First-principles data

Task: estimate the r2SCAN meta-GGA result for a neutral In_Pd center in tetragonal InPd4PtGe (No. 123) (28-atom simulation cell, with respect to the elemental phases).
Answer: defect formation energy 0.21 eV

Q: What does r²SCAN+rVV10 give for a neutral Vac_Ge center in tetragonal Sn2NiSrGe (No. 107) (25-atom simulation cell, with respect to the elemental phases) (remark: doubtful: it includes the strain energy of another functional's geometry)?
A: The defect formation energy is 1.39 eV.

Q: What does PET-OMat-S (machine-learned potential) give for a neutral In_i center in rhombohedral InRuZr6 (No. 148) (32-atom simulation cell, with respect to the elemental phases)?
A: The defect formation energy is 1.48 eV.

Task: estimate the HSE06 hybrid DFT result for a neutral Vac_P center (site 6 of 6) in rhombohedral ordered In0.875Al0.125P0.75As0.25 (No. 160) (48-atom simulation cell, with respect to the elemental phases) (remark: doubtful: it includes the strain energy of another functional's geometry).
Answer: defect formation energy 3.02 eV

Q: What does r²SCAN+D3(BJ)-ATM give for a neutral La-on-Ca antisite in Ca2LaTaO6 (R-3) (30-atom cell, from the pure elements)?
A: The defect formation energy is 0.52 eV.

Task: estimate the HSE06 hybrid DFT result for a neutral Vac_S center in triclinic Nb5S2 (No. 2) (in the niobium-rich limit, using a cell of 28 atoms) (remark: doubtful: it includes the strain energy of another functional's geometry).
Answer: defect formation energy 1.12 eV

Task: estimate the r²SCAN+SOC result for a neutral Vac_Rh center in monoclinic RhLaSr2 (No. 8) (36-atom simulation cell, with respect to the elemental phases) (remark: doubtful: it includes the strain energy of another functional's geometry).
Answer: defect formation energy 1.00 eV

Task: estimate the HSE06 hybrid DFT result for a neutral Vac_Ge center (site 1 of 7) in monoclinic Ge7S2Te5 (No. 8) (56-atom simulation cell, with respect to the elemental phases) (remark: doubtful: it includes the strain energy of another functional's geometry).
Answer: defect formation energy 0.38 eV

Task: estimate the DFT (PBEsol) result for a neutral Rh_Ru center (site 2 of 4) in tetragonal Al2RhRu2Ta (No. 99) (48-atom simulation cell, with respect to the elemental phases).
Answer: defect formation energy -0.39 eV

Q: What does r²SCAN+D3(BJ) give for a neutral Vac_Se center (site 7 of 8) in monoclinic MoW2NbSe8 (No. 8) (24-atom simulation cell, with respect to the elemental phases)?
A: The defect formation energy is 2.70 eV.

Task: estimate the DFT (PBEsol) result for a neutral Cu-on-Ga antisite (8-fold site) in MgCu5Ga2 (P4/mmm) (32-atom cell, from the pure elements).
Answer: defect formation energy 0.53 eV

Q: What does PBEsol+D3 give for a neutral Ga vacancy (next to 1 Ga and 3 P) in Ga3P2As (C2/m) (36-atom cell, from the pure elements) (remark: doubtful: it includes the strain energy of another functional's geometry)?
A: The defect formation energy is 3.11 eV.

Q: What does optPBE-vdW give for a neutral Vac_Pt center (site 1 of 4) in tetragonal InZn2Pt9 (No. 123) (24-atom simulation cell, with respect to the elemental phases) (remark: doubtful: it includes the strain energy of another functional's geometry)?
A: The defect formation energy is 0.77 eV.

Task: estimate the DFT (PBEsol) result for a neutral P_As center in orthorhombic In4NPAs2 (No. 25) (32-atom simulation cell, with respect to the elemental phases).
Answer: defect formation energy -0.11 eV

Q: What does MACE-MPA-0 (machine-learned potential) give for a neutral Vac_Si center (site 2 of 5) in trigonal SnSi11 (No. 157) (in the tin-rich limit, using a cell of 36 atoms)?
A: The defect formation energy is 2.32 eV.

Task: estimate the DFT (PBEsol) result for a neutral Vac_La center (site 4 of 5) in tetragonal Al3AgLa12 (No. 123) (32-atom simulation cell, with respect to the elemental phases) (remark: doubtful: the cell's symmetry or starting geometry may have kept it from a lower structure).
Answer: defect formation energy 0.93 eV